Relaxed structures from a DFT study of these cases:
- an N dangling bond (backed by two Si and one Ga) with O in place of the N near the interface of Si3N4 on the polar faces of Al0.25Ga0.75N
- an N dangling bond (backed by two Si and one Ga) near the interface of Si3N4 on the polar faces of Al0.25Ga0.75N

They can include metastable forms and reference structures, such as a clean host or a free molecule. Learned potentials proposed many of the starting structures, and made any amorphous part.

A periodic cell (Al20Ga55H20N145OSi50, charge +1, net moment 1 μB), relaxed in r2SCAN:
291
Lattice="11.4786 0 0 -0.4415 11.4701 0 -0.3003 -0.2072 23.7841" pbc="T T T"
H 7.268 10.313 0.02
N 10.199 1.204 0.472
N 0.045 6.634 0.541
N 9.177 4.412 0.683
N 6.991 1.983 0.782
N 3.834 2.718 0.839
N 0.753 3.524 0.839
N 6.092 5.029 0.774
N 2.128 8.899 0.838
N 10.564 9.682 0.817
N 4.305 11.084 0.777
N 1.638 0.419 0.941
N 3.104 5.806 0.946
N 8.305 7.372 0.92
N 5.245 8.044 0.91
N 7.468 10.424 1.003
Ga 8.742 2.5 1.242
Ga 10.142 7.86 1.33
Al 9.251 10.969 1.308
Ga 6.539 0.28 1.424
Ga 3.36 0.896 1.439
Al 0.407 1.68 1.353
Ga 5.691 3.189 1.402
Ga 10.954 4.874 1.402
Ga 7.838 5.574 1.45
Ga 1.795 7.051 1.375
Al 0.841 10.189 1.409
Ga 2.581 4.1 1.46
Al 4.764 6.271 1.454
Ga 6.988 8.633 1.542
Ga 3.903 9.332 1.493
N 9.228 10.935 3.228
N 0.359 1.753 3.269
N 8.791 2.513 3.252
N 10.967 4.844 3.313
N 10.104 7.84 3.291
N 0.862 10.074 3.321
N 6.529 0.205 3.372
N 3.492 0.953 3.386
N 5.663 3.319 3.361
N 2.578 4.054 3.407
N 7.826 5.545 3.372
N 4.825 6.327 3.376
N 1.737 7.11 3.372
N 3.898 9.319 3.42
N 6.949 8.611 3.451
Ga 1.684 0.442 3.916
Ga 10.099 1.238 3.936
Ga 6.999 2.011 3.93
Ga 9.204 4.284 3.948
Al 3.042 5.827 3.924
Ga 10.548 9.647 3.924
Ga 3.903 2.751 3.988
Ga 0.806 3.515 3.964
Al 6.088 5.054 3.975
Ga -0.031 6.608 3.99
Ga 8.334 7.342 3.974
Al 5.217 8.077 4.013
Al 2.138 8.853 3.994
Ga 7.457 10.432 3.965
Ga 4.345 11.14 4.031
N 1.694 0.454 5.891
N 10.098 1.22 5.891
N 6.988 1.952 5.907
N 3.896 2.744 5.936
N 0.776 3.538 5.921
N 9.255 4.295 5.901
N 6.107 5.037 5.864
N 2.999 5.837 5.853
N -0.029 6.553 5.944
N 8.336 7.356 5.913
N 5.192 8.124 5.895
N 2.165 8.845 5.899
N 10.535 9.646 5.878
N 7.423 10.449 5.92
N 4.369 11.122 5.986
Al 6.547 0.204 6.526
Ga 8.766 2.494 6.504
Ga 5.67 3.252 6.53
Ga 2.569 4.045 6.52
Al 10.984 4.797 6.519
Ga 7.878 5.553 6.489
Ga 4.772 6.315 6.513
Al 1.722 7.089 6.491
Ga 10.115 7.868 6.527
Ga 6.977 8.638 6.501
Al 3.893 9.359 6.522
Ga 0.831 10.137 6.541
Ga 9.211 10.91 6.537
Ga 3.454 0.953 6.557
Ga 0.385 1.731 6.551
N 6.536 0.203 8.436
N 8.765 2.494 8.45
N 10.994 4.782 8.419
N 7.83 5.547 8.429
N 1.729 7.082 8.387
N 3.922 9.319 8.417
N 3.422 0.987 8.527
N 0.418 1.692 8.525
N 5.632 3.274 8.505
N 2.611 3.995 8.492
N 4.824 6.306 8.479
N 10.108 7.902 8.472
N 6.944 8.617 8.451
N 0.845 10.178 8.517
N 9.21 10.906 8.494
Ga 9.201 4.305 9.022
Al 6.112 5.034 9.028
Ga -0.04 6.594 9.023
Ga 8.317 7.354 9.008
Al 5.221 8.081 9.027
Ga 10.091 1.225 9.105
Ga 6.996 1.98 9.064
Al 3.891 2.737 9.086
Ga 0.837 3.505 9.126
Ga 3.021 5.802 9.089
Ga 2.151 8.848 9.106
Ga 7.428 10.398 9.083
Ga 4.309 11.122 9.067
Al 1.712 0.439 9.158
Ga 10.558 9.684 9.181
N 9.195 4.306 10.947
N 6.137 5.005 10.938
N -0.018 6.632 10.95
N 8.342 7.375 10.92
N 5.207 8.064 10.92
N 3.908 2.742 11.011
N 4.264 11.031 11.014
N 1.673 0.435 11.074
N 10.07 1.286 11.053
N 7.054 1.97 11.056
N 0.823 3.484 11.142
N 2.968 5.818 11.061
N 2.175 8.789 11.08
N 7.424 10.405 11.054
N 10.553 9.744 11.205
Ga 5.693 3.222 11.473
Ga 10.963 4.86 11.527
Ga 6.459 0.162 11.591
Al 8.801 2.575 11.582
Ga 7.877 5.617 11.582
Ga 4.786 6.257 11.559
Ga 10.096 7.894 11.595
Ga 6.981 8.586 11.558
Al 3.922 9.247 11.601
Ga 3.454 0.927 11.726
Al 0.352 1.689 11.653
Al 1.663 7.059 11.675
Ga 2.61 4.028 11.752
Ga 9.13 11.017 11.752
Ga 0.934 10.104 11.854
H 0.248 1.515 13.237
H 3.541 1.065 13.284
N 6.115 0.12 13.43
N 8.977 2.943 13.38
N 6.965 8.263 13.444
N 10.772 5.206 13.45
N 8.064 5.775 13.498
N 5.021 6.044 13.47
N 9.99 7.82 13.492
N 1.402 7.111 13.558
N 4.055 8.649 13.554
N 3.005 4.239 13.704
N 9.028 0.009 13.808
N 1.562 9.801 13.816
O 5.449 3.054 13.854
H -0.042 4.537 13.865
Si 9.125 4.56 13.938
Si 8.393 7.417 14.005
Si 5.492 7.586 14.049
H 4.266 9.576 13.962
Si -0.227 6.836 14.116
H 0.458 2.68 14.293
Si 4.652 4.584 14.264
Si 2.377 8.325 14.324
H 9.324 10.979 14.36
Si 5.706 1.441 14.488
Si 6.966 11.218 14.49
Si 8.871 1.739 14.568
N 0.545 3.426 15
Si 0.897 10.599 15.104
N 7.309 1.418 15.195
Si 2.132 3.961 15.177
N 1.542 0.807 15.365
N 10.674 10.662 15.531
N 9.193 4.325 15.608
N 8.461 7.871 15.71
N 4.687 0.553 15.763
N 10.121 1.852 15.773
N 3.312 2.809 15.753
N 5.688 7.657 15.756
N 6.573 10.192 15.771
N -0.387 6.805 15.869
Si 10.61 3.479 16.037
N 4.757 4.83 15.974
N 2.808 8.046 16.013
Si -0.087 0.816 16.138
Si 3.037 1.19 16.116
H 9.015 5.116 16.213
N 1.96 5.304 16.263
Si 7.032 8.605 16.29
N 1.282 10.026 16.745
Si 9.799 7.597 16.752
Si 4.375 7.954 16.75
Si 5.274 10.9 16.774
Si 4.568 3.368 16.887
H 6.463 2.113 16.964
Si 0.49 5.784 17.02
Si 3.462 5.423 17.067
Si -0.366 10.207 17.153
N 4.236 9.611 17.359
N 11.085 4.23 17.47
Si 2.505 9.179 17.457
N 5.715 2.388 17.608
H 6.817 6.051 17.691
N 2.608 1.377 17.77
N 10.294 8.929 17.793
N -0.126 0.328 17.863
N 9.401 6.445 17.946
N 6.856 0.138 18.032
N 4.076 6.723 17.958
N 7.077 8.784 18.003
H 1.975 0.667 18.119
N 3.488 4.02 18.055
N 0.604 6.77 18.45
H 8.756 2.151 18.502
Si 7.93 6 18.652
Si 7.374 10.374 18.737
Si 2.671 2.739 18.806
Si 10.067 3.9 18.913
Si 5.925 1.282 19.034
N 9.656 2.218 18.97
N 8.36 4.436 19.201
Si 10.567 6.527 19.235
N 2.116 8.861 19.189
Si 10.369 0.697 19.279
N 8.982 10.687 19.354
Si 10.111 9.309 19.499
Si 6.506 8.139 19.575
Si 4.283 6.295 19.691
N 4.985 -0.054 19.814
N 1.3 3.038 19.824
Si 1.608 7.283 19.803
N 10.936 4.991 19.935
N 3.828 2.311 19.97
N 5.425 4.91 20.014
N 2.57 5.872 20.123
N 7.5 6.873 20.101
N 4.898 7.94 20.13
N 6.41 2.485 20.246
N 9.899 7.786 20.177
N 6.646 9.767 20.175
N 2.146 0.336 20.349
Si 7.12 4.054 20.305
N -0.023 9.901 20.447
Si 1.721 10.079 20.431
Si 1.127 4.665 20.477
Si 4.902 3.379 20.623
Si 3.777 0.75 20.654
Si 4.785 9.748 20.665
Si 1.128 1.604 20.913
N 10.99 0.945 20.997
H -0.384 10.711 20.968
Si 8.695 7.384 21.33
N 0.709 7.378 21.417
H 0.169 8.243 21.378
N 3.138 9.894 21.527
Si 7.263 10.106 21.777
N 8.368 0.295 22.012
N 7.349 4.336 22.04
N 0.779 4.838 22.187
N 9.55 6.039 22.217
N 8.207 8.758 22.18
N 4.073 0.953 22.33
N 4.507 3.657 22.273
N 5.532 10.159 22.263
H 7.565 0.839 22.351
Si 9.807 1.265 22.379
N 1.67 2.305 22.395
N 10.111 3.045 22.378
H 5.47 6.147 22.398
Si -0.159 6.25 22.508
Si 8.96 4.414 22.695
Si 5.765 4.759 22.808
Si 4.05 10.838 22.815
Si 3.424 2.421 22.905
Si 0.372 3.358 22.901
H 1.903 8.671 23.601
H 10.212 9.451 23.577
H 7.945 7.319 23.693
H 4.974 7.892 23.673

A periodic cell (Al20Ga55H20N145OSi50, charge +2), relaxed in r2SCAN:
291
Lattice="11.4786 0 0 -0.4415 11.4701 0 -0.3003 -0.2072 23.7841" pbc="T T T"
H 7.262 10.315 0.017
N 10.199 1.204 0.469
N 0.043 6.636 0.538
N 9.176 4.411 0.68
N 6.99 1.984 0.785
N 3.833 2.719 0.836
N 0.749 3.526 0.838
N 6.09 5.03 0.768
N 2.127 8.902 0.831
N 10.563 9.684 0.811
N 4.303 11.085 0.776
N 8.302 7.372 0.916
N 5.243 8.045 0.903
N 1.639 0.425 0.962
N 3.096 5.806 0.97
N 7.466 10.424 1
Ga 8.742 2.502 1.246
Ga 10.135 7.863 1.331
Al 9.247 10.968 1.309
Ga 6.54 0.278 1.429
Ga 3.374 0.899 1.447
Al 0.392 1.69 1.358
Ga 5.69 3.194 1.405
Ga 10.949 4.877 1.404
Ga 7.838 5.575 1.45
Ga 1.778 7.063 1.382
Al 0.836 10.18 1.41
Ga 2.571 4.083 1.465
Al 4.777 6.277 1.454
Ga 6.987 8.634 1.543
Ga 3.904 9.333 1.495
N 8.79 2.514 3.249
N 9.227 10.937 3.224
N 0.359 1.753 3.267
N 10.966 4.845 3.311
N 10.104 7.842 3.287
N 0.862 10.079 3.316
N 6.527 0.207 3.371
N 3.489 0.955 3.385
N 5.663 3.319 3.358
N 2.577 4.059 3.404
N 7.824 5.547 3.369
N 4.82 6.327 3.369
N 1.738 7.111 3.367
N 6.947 8.612 3.448
N 3.897 9.321 3.416
Ga 1.683 0.444 3.927
Ga 10.096 1.237 3.939
Ga 6.999 2.012 3.936
Al 3.042 5.829 3.935
Ga 10.544 9.649 3.927
Ga 3.905 2.753 3.992
Ga 0.802 3.518 3.968
Ga 9.201 4.286 3.951
Al 6.088 5.055 3.976
Ga -0.036 6.609 3.992
Ga 8.332 7.344 3.976
Al 5.216 8.08 4.014
Al 2.139 8.859 3.996
Ga 7.456 10.432 3.968
Ga 4.346 11.141 4.035
N 1.693 0.456 5.893
N 10.098 1.223 5.889
N 6.988 1.955 5.906
N 3.894 2.748 5.934
N 0.777 3.541 5.919
N 9.254 4.297 5.899
N 6.105 5.04 5.862
N 2.997 5.84 5.854
N -0.029 6.556 5.941
N 8.336 7.358 5.911
N 5.191 8.126 5.893
N 2.164 8.848 5.896
N 10.535 9.649 5.876
N 7.422 10.452 5.919
N 4.369 11.125 5.984
Al 6.547 0.207 6.529
Ga 8.766 2.496 6.507
Ga 5.67 3.256 6.533
Ga 2.568 4.048 6.526
Al 10.984 4.799 6.52
Ga 7.877 5.556 6.491
Ga 4.773 6.319 6.517
Al 1.721 7.092 6.495
Ga 10.114 7.871 6.528
Ga 6.977 8.641 6.503
Al 3.893 9.362 6.525
Ga 0.83 10.139 6.545
Ga 9.211 10.912 6.54
Ga 3.454 0.957 6.562
Ga 0.384 1.734 6.555
N 6.536 0.206 8.436
N 10.995 4.784 8.419
N 7.831 5.55 8.429
N 1.729 7.087 8.386
N 3.922 9.323 8.417
N 3.422 0.991 8.527
N 0.418 1.697 8.526
N 8.765 2.497 8.451
N 5.631 3.277 8.504
N 2.611 3.999 8.491
N 4.825 6.31 8.478
N 10.108 7.904 8.472
N 6.944 8.62 8.45
N 0.845 10.182 8.517
N 9.211 10.909 8.494
Ga 9.202 4.307 9.022
Al 6.112 5.036 9.029
Ga -0.039 6.597 9.024
Ga 8.317 7.357 9.008
Al 5.222 8.084 9.027
Ga 10.092 1.228 9.107
Ga 6.995 1.984 9.067
Al 3.891 2.743 9.093
Ga 0.84 3.509 9.131
Ga 3.022 5.807 9.09
Ga 2.152 8.851 9.107
Ga 7.428 10.401 9.083
Ga 4.309 11.126 9.069
Al 1.713 0.444 9.159
Ga 10.558 9.687 9.181
N 9.197 4.309 10.948
N 6.139 5.005 10.937
N 8.343 7.378 10.921
N 5.21 8.068 10.921
N 3.906 2.749 11.014
N -0.016 6.635 10.95
N 4.264 11.036 11.016
N 1.675 0.441 11.076
N 10.072 1.29 11.054
N 7.053 1.973 11.058
N 0.825 3.488 11.144
N 2.971 5.827 11.055
N 2.176 8.794 11.08
N 7.425 10.409 11.054
N 10.554 9.747 11.206
Ga 5.691 3.224 11.481
Ga 10.967 4.861 11.524
Ga 6.459 0.165 11.588
Al 8.801 2.577 11.581
Ga 7.876 5.618 11.574
Ga 4.788 6.259 11.555
Ga 10.098 7.896 11.589
Ga 6.982 8.591 11.556
Al 3.924 9.251 11.597
Ga 3.455 0.937 11.727
Al 0.354 1.694 11.655
Al 1.667 7.062 11.67
Ga 9.131 11.022 11.748
Ga 2.61 4.042 11.773
Ga 0.936 10.111 11.847
H 0.248 1.507 13.241
H 3.549 1.065 13.289
N 6.113 0.123 13.43
N 8.978 2.944 13.381
N 6.968 8.272 13.448
N 10.778 5.205 13.451
N 8.073 5.781 13.496
N 5.049 6.04 13.465
N 9.99 7.813 13.49
N 1.4 7.122 13.556
N 4.057 8.647 13.555
N 2.993 4.268 13.692
N 9.025 0.011 13.809
O 5.447 3.052 13.847
N 1.565 9.804 13.816
H -0.035 4.534 13.864
Si 9.132 4.559 13.938
Si 8.392 7.424 14.007
Si 5.497 7.585 14.046
H 4.27 9.574 13.961
Si -0.222 6.831 14.117
Si 4.627 4.582 14.249
H 0.456 2.675 14.293
Si 2.381 8.328 14.317
H 9.321 10.979 14.358
Si 5.697 1.446 14.484
Si 6.965 11.219 14.49
Si 8.869 1.739 14.566
N 0.551 3.417 15.002
Si 0.896 10.597 15.105
N 7.304 1.418 15.193
Si 2.149 3.948 15.153
N 1.542 0.802 15.376
N 10.673 10.659 15.531
N 9.199 4.327 15.608
N 8.465 7.872 15.712
N 4.689 0.544 15.77
N 10.116 1.85 15.777
N 3.321 2.796 15.764
N 5.692 7.654 15.757
N 6.573 10.19 15.772
N -0.382 6.803 15.871
Si 10.616 3.475 16.034
N 4.749 4.827 15.968
N 2.813 8.045 16.012
Si -0.091 0.815 16.137
Si 3.039 1.188 16.122
H 9.02 5.118 16.212
N 1.962 5.291 16.264
Si 7.034 8.603 16.288
N 1.28 10.02 16.746
Si 9.803 7.594 16.751
Si 4.379 7.945 16.75
Si 5.275 10.898 16.77
Si 4.561 3.362 16.88
H 6.462 2.11 16.965
Si 0.495 5.774 17.015
Si 3.462 5.416 17.063
Si -0.368 10.205 17.151
N 4.235 9.606 17.357
N 11.084 4.225 17.474
Si 2.504 9.175 17.456
N 5.709 2.378 17.608
H 6.816 6.047 17.692
N 2.603 1.362 17.78
N 10.296 8.924 17.795
N -0.127 0.323 17.865
N 9.403 6.445 17.949
N 6.855 0.132 18.033
N 4.074 6.718 17.957
N 7.077 8.782 18.003
H 1.949 0.667 18.12
N 3.497 4.02 18.067
H 8.764 2.145 18.485
N 0.607 6.762 18.451
Si 7.932 5.995 18.649
Si 7.374 10.37 18.737
Si 2.672 2.736 18.804
Si 10.068 3.893 18.912
Si 5.922 1.276 19.03
N 9.653 2.214 18.975
N 8.364 4.435 19.203
Si 10.57 6.523 19.235
N 2.116 8.856 19.188
Si 10.368 0.694 19.279
N 8.981 10.683 19.356
Si 10.11 9.31 19.495
Si 6.508 8.139 19.571
Si 4.285 6.291 19.685
N 4.986 -0.062 19.815
N 1.308 3.035 19.832
Si 1.611 7.278 19.799
N 10.944 4.987 19.935
N 3.831 2.303 19.967
N 5.431 4.909 20.013
N 2.573 5.87 20.129
N 7.507 6.875 20.1
N 4.901 7.934 20.129
N 6.408 2.483 20.24
N 9.898 7.784 20.179
N 6.647 9.764 20.176
Si 7.123 4.05 20.303
N 2.145 0.33 20.351
Si 1.721 10.073 20.431
Si 1.138 4.663 20.479
N -0.024 9.893 20.451
Si 4.901 3.378 20.618
Si 3.777 0.744 20.651
Si 4.787 9.741 20.666
Si 1.126 1.597 20.913
N 10.989 0.939 20.998
H -0.388 10.7 20.976
Si 8.695 7.381 21.337
N 0.699 7.373 21.409
H 0.17 8.246 21.38
N 3.137 9.888 21.529
Si 7.264 10.105 21.778
N 8.366 0.294 22.012
N 7.349 4.332 22.038
N 0.784 4.835 22.19
N 9.551 6.033 22.214
N 8.208 8.756 22.181
N 4.074 0.949 22.328
N 4.504 3.656 22.269
N 5.532 10.154 22.263
H 7.562 0.838 22.351
Si 9.806 1.262 22.378
N 1.666 2.293 22.401
N 10.111 3.044 22.374
H 5.466 6.145 22.392
Si -0.161 6.246 22.509
Si 8.959 4.409 22.695
Si 5.766 4.758 22.803
Si 4.052 10.835 22.815
Si 3.425 2.417 22.902
Si 0.368 3.354 22.9
H 1.904 8.671 23.594
H 10.207 9.45 23.571
H 7.94 7.32 23.69
H 4.975 7.898 23.667

A periodic cell (Al20Ga55H20N145OSi50, charge +2), relaxed in r2SCAN:
291
Lattice="11.4786 0 0 -0.4415 11.4701 0 -0.3003 -0.2072 23.7841" pbc="T T T"
H 7.244 10.343 0.021
N 10.198 1.202 0.472
N 0.043 6.633 0.533
N 9.173 4.407 0.676
N 6.986 1.986 0.781
N 3.832 2.719 0.83
N 0.748 3.523 0.836
N 6.087 5.03 0.756
N 2.125 8.907 0.833
N 10.562 9.688 0.811
N 4.301 11.088 0.78
N 8.301 7.375 0.912
N 5.24 8.05 0.899
N 1.637 0.429 0.964
N 3.094 5.81 0.963
N 7.462 10.432 1.002
Ga 8.738 2.503 1.244
Ga 10.134 7.865 1.324
Al 9.244 10.972 1.308
Ga 6.534 0.286 1.432
Ga 3.371 0.903 1.447
Al 0.39 1.692 1.361
Ga 5.688 3.197 1.399
Ga 10.947 4.877 1.398
Ga 7.835 5.577 1.439
Al 4.776 6.281 1.442
Ga 1.777 7.066 1.375
Al 0.834 10.186 1.41
Ga 2.571 4.087 1.457
Ga 6.986 8.64 1.536
Ga 3.902 9.338 1.496
N 8.787 2.527 3.246
N 9.224 10.95 3.225
N 0.356 1.765 3.272
N 10.963 4.857 3.306
N 10.103 7.854 3.281
N 0.859 10.093 3.318
N 6.523 0.221 3.375
N 3.486 0.969 3.388
N 5.658 3.334 3.354
N 2.575 4.071 3.4
N 7.822 5.558 3.36
N 4.818 6.341 3.36
N 1.735 7.124 3.362
N 6.945 8.626 3.442
N 3.894 9.336 3.418
Ga 1.68 0.459 3.927
Ga 10.09 1.252 3.938
Ga 6.996 2.029 3.931
Ga 9.198 4.298 3.948
Al 3.04 5.844 3.926
Ga 10.541 9.661 3.921
Ga 3.903 2.769 3.991
Ga 0.799 3.533 3.963
Al 6.086 5.071 3.969
Ga -0.038 6.621 3.986
Ga 8.33 7.356 3.966
Al 5.215 8.094 4.006
Al 2.136 8.871 3.991
Ga 7.453 10.446 3.964
Ga 4.342 11.158 4.036
N 2.994 5.865 5.847
N 1.691 0.48 5.902
N 10.089 1.248 5.89
N 6.984 1.981 5.899
N 3.892 2.772 5.937
N 0.772 3.565 5.916
N 9.249 4.317 5.897
N 6.103 5.066 5.855
N -0.033 6.577 5.937
N 8.335 7.381 5.901
N 5.189 8.151 5.884
N 2.161 8.869 5.891
N 10.533 9.669 5.872
N 7.42 10.475 5.915
N 4.364 11.153 5.994
Al 6.551 0.238 6.523
Ga 0.373 1.763 6.547
Ga 8.755 2.521 6.515
Ga 5.674 3.284 6.529
Ga 2.563 4.077 6.517
Al 10.977 4.822 6.519
Ga 7.875 5.581 6.487
Ga 4.771 6.345 6.51
Al 1.715 7.115 6.49
Ga 10.109 7.891 6.524
Ga 6.977 8.662 6.494
Al 3.889 9.382 6.513
Ga 0.826 10.156 6.536
Ga 9.21 10.935 6.533
Ga 3.45 0.988 6.562
N 6.542 0.246 8.431
N 10.986 4.812 8.418
N 7.832 5.585 8.421
N 1.721 7.122 8.382
N 6.945 8.651 8.439
N 3.917 9.353 8.407
N 0.402 1.732 8.521
N 8.742 2.526 8.463
N 5.635 3.32 8.493
N 2.604 4.039 8.483
N 4.82 6.353 8.469
N 10.105 7.931 8.469
N 0.841 10.206 8.512
N 9.217 10.938 8.485
N 3.418 1.034 8.563
Ga 9.191 4.337 9.028
Al 6.111 5.08 9.031
Ga -0.045 6.624 9.026
Ga 8.314 7.387 9.012
Al 5.226 8.123 9.024
Ga 4.333 11.143 9.017
Al 1.677 0.471 9.118
Ga 10.074 1.261 9.104
Ga 6.97 2.026 9.114
Al 3.907 2.819 9.077
Ga 0.833 3.546 9.129
Ga 3.019 5.847 9.082
Ga 2.152 8.88 9.11
Ga 7.436 10.429 9.067
Ga 10.554 9.707 9.178
N 6.129 5.083 10.908
N 8.347 7.418 10.926
N 5.216 8.15 10.914
N 3.916 2.817 11.018
N 9.18 4.335 10.954
N 2.969 5.867 11.038
N -0.019 6.661 10.953
N 7.443 10.441 11.02
N 4.27 11.084 10.996
N 1.665 0.472 11.077
N 10.061 1.321 11.05
N 7.01 2.005 11.107
N 0.818 3.522 11.139
N 2.186 8.832 11.084
N 10.565 9.774 11.205
Ga 3.466 1.002 11.317
Ga 10.949 4.888 11.531
Ga 4.789 6.338 11.534
Ga 6.484 0.173 11.61
Al 8.772 2.601 11.586
Ga 7.855 5.658 11.576
Ga 10.099 7.921 11.604
Ga 6.994 8.638 11.564
Al 3.931 9.303 11.627
Al 0.332 1.742 11.653
Ga 5.71 3.344 11.672
Al 1.668 7.091 11.668
Ga 9.14 11.043 11.737
Ga 2.595 4.098 11.78
Ga 0.935 10.119 11.866
H 0.246 1.509 13.227
N 8.939 2.939 13.388
N 4.925 6.27 13.441
N 5.663 11.107 13.397
O 5.627 3.637 13.507
N 10.762 5.2 13.459
N 8.062 5.811 13.493
N 10.002 7.826 13.504
N 7.003 8.355 13.474
H 4.478 1.617 13.589
N 1.398 7.139 13.554
N 4.032 8.754 13.575
N 2.979 4.319 13.687
N 9.04 -0.042 13.786
N 1.555 9.822 13.816
H -0.056 4.522 13.869
Si 9.09 4.561 13.94
H 4.207 9.703 13.942
Si 8.4 7.436 14.017
Si -0.222 6.825 14.122
Si 5.481 7.734 14.052
Si 4.653 4.757 14.155
H 0.439 2.648 14.287
Si 2.384 8.341 14.319
H 9.366 10.962 14.323
Si 5.501 0.923 14.413
Si 7.003 11.006 14.443
Si 8.759 1.689 14.523
N 7.148 1.275 14.98
N 0.542 3.376 15.009
Si 2.16 3.903 15.142
Si 0.874 10.583 15.116
N 1.503 0.787 15.371
N 10.654 10.622 15.543
N 9.174 4.324 15.608
N 10.035 1.816 15.747
N 3.352 2.711 15.689
N 8.477 7.837 15.732
N 4.602 0.294 15.814
N 5.692 7.654 15.763
N 4.73 4.821 15.909
N -0.371 6.777 15.877
N 6.629 10.141 15.851
Si 10.577 3.438 16.013
N 2.815 8.036 16.013
Si -0.15 0.794 16.123
Si 3.007 1.126 16.14
H 9.027 5.12 16.215
N 1.961 5.238 16.268
Si 7.054 8.546 16.339
Si 4.588 3.32 16.776
Si 9.821 7.569 16.763
Si 4.376 7.892 16.767
N 1.286 10.01 16.756
Si 5.276 10.79 16.836
H 6.411 1.966 16.867
Si 3.476 5.364 17.044
Si 0.493 5.724 17.013
Si -0.367 10.19 17.164
N 4.251 9.51 17.444
N 5.695 2.29 17.523
N 11.061 4.182 17.46
Si 2.503 9.142 17.467
H 6.817 6.034 17.703
N 2.579 1.331 17.781
N 10.313 8.9 17.81
N -0.153 0.312 17.859
N 3.538 3.953 18.008
N 9.409 6.423 17.958
N 4.07 6.663 17.956
N 7.098 8.729 18.045
N 6.85 0.082 18.052
H 1.907 0.656 18.123
H 8.733 2.122 18.518
N 0.61 6.718 18.451
Si 7.936 5.977 18.656
Si 2.692 2.708 18.781
Si 7.381 10.33 18.759
Si 10.059 3.863 18.903
Si 5.904 1.256 19.007
N 9.634 2.187 18.985
N 8.364 4.413 19.196
Si 10.574 6.491 19.24
N 2.099 8.825 19.197
Si 10.357 0.672 19.285
N 8.984 10.653 19.373
Si 10.116 9.284 19.508
Si 6.507 8.101 19.603
Si 4.283 6.258 19.682
N 4.981 -0.093 19.813
N 1.33 3.013 19.821
Si 1.612 7.244 19.797
N 3.849 2.268 19.943
N 10.945 4.95 19.93
N 5.432 4.884 20.003
N 2.573 5.832 20.122
N 7.512 6.838 20.122
N 4.896 7.896 20.141
N 6.41 2.462 20.207
N 9.902 7.755 20.185
N 6.644 9.73 20.195
Si 7.124 4.024 20.293
N 2.143 0.304 20.353
Si 1.719 10.048 20.44
Si 1.145 4.633 20.472
N -0.026 9.871 20.472
Si 3.776 0.719 20.647
Si 4.905 3.351 20.603
Si 4.785 9.718 20.672
Si 1.13 1.579 20.906
N 10.99 0.924 20.997
H -0.389 10.683 20.99
Si 8.701 7.354 21.346
N 0.703 7.346 21.405
H 0.183 8.224 21.378
N 3.136 9.865 21.537
Si 7.265 10.08 21.791
N 8.369 0.271 22.018
N 7.349 4.304 22.029
N 0.786 4.814 22.184
N 9.557 6.008 22.213
N 8.213 8.731 22.19
N 4.072 0.935 22.323
N 4.506 3.635 22.254
N 5.529 10.134 22.274
H 7.564 0.816 22.352
Si 9.806 1.247 22.379
N 1.665 2.277 22.396
N 10.11 3.027 22.373
H 5.469 6.128 22.372
Si -0.157 6.226 22.506
Si 8.958 4.389 22.689
Si 5.765 4.742 22.788
Si 4.05 10.824 22.818
Si 3.424 2.404 22.895
Si 0.368 3.337 22.897
H 1.904 8.681 23.595
H 10.208 9.456 23.571
H 7.938 7.335 23.686
H 4.971 7.91 23.662
